formula & case & functional & remark & log10(sr) at 300 °C, with sr the reactive sticking coefficient without blocking by the layer \\
\hline
Ru(CO)₅_ads → Ru(CO)₄_ads + CO_ads on the Ru(0001) slab (areal density of preadsorbed CO = 3.8 nm⁻²) & in-plane cell area 1.59 nm² & harmonic transition-state theory on rev-vdW-DF2 & this method missed its lab check on clean surfaces' barriers; the saddle is mainly another motion than the bond's breaking; may be too fast, as any rise to the separated fragments isn't counted & 0.0 \\